Calculated properties

| Formula | Symmetry | Case | Method | Result |
|---|---|---|---|---|
| GaInY2O6 | P-6m2 | biaxially strained by -2% in the (0001) plane | DFT-PBEsol | hole mass (harmonic mean over directions) 1.262 m_e; energy relative to the unstrained cell 8.268 meV/atom; mean in-plane stress, positive in tension -5.044 GPa |
| In6P5As | C222 | - | DFT (LDA) | hole mass (harmonic mean over directions) 0.073 m_e |